Computed values

r²SCAN+rVV10 predicts that I adatom on a freestanding 2H-MoTe2 monolayer (remark: not checked against measurements) has a binding energy of the free neutral atom to the sheet (positive if bound) of 0.91 eV.